Simulation summary

amorphous SiO2 with 4.1 Si-CH3 groups/nm², surface Si atom (bonded to 2 O and C, and to Cl of the adsorbate; 1.9 Å below the adsorbate-free surface's top heavy atom) beside reacted BCl3 (split into CH3BCl2 (with CH3 from the slab, with no bond to the surface) and Cl (on Si)), coverage 0.69 × 10¹⁴ cm⁻²
functional: HSE06 ΔSCF on r2SCAN+rVV10 geometries
remark: its lab check passed, but had no case like this; one small patch, and a learned potential made the glass; other products may be lower
core-level Si 2p3/2 binding energy (from the vacuum level of the adsorbate-free surface, calibrated to one measured line): 107.55 eV
core-level Si 2p3/2 binding-energy shift (relative to the substrate's own line): -0.56 eV

bare Si(100), with buckled dimers (p(2×2)), Si atom (bonded to 3 Cl and Si, and to Si of the surface) of intact adsorbed Si2Cl6, coverage 0.85 per nm²
functional: r2SCAN ΔSCF on r2SCAN+rVV10 geometries
remark: its lab check passed, but had no case like this; at best metastable, as a reacted form is lower
core-level Si 2p3/2 binding energy (from the vacuum level of the adsorbate-free surface, calibrated to one measured line): 106.80 eV
core-level Si 2p3/2 binding-energy shift (relative to the substrate's own line): 2.55 eV
initial-state part of the Si 2p3/2 shift (relative to the substrate's own line): 1.95 eV
final-state (screening) part of the Si 2p3/2 shift (relative to the substrate's own line): 0.60 eV